DFT results

formula  space group  method  remark  maximum zone-center phonon frequency (no LO-TO splitting) [cm^-1]
Sr2FeMnO6  Fm-3m  PET-OMat-S (machine-learned potential)  without LO-TO splitting  613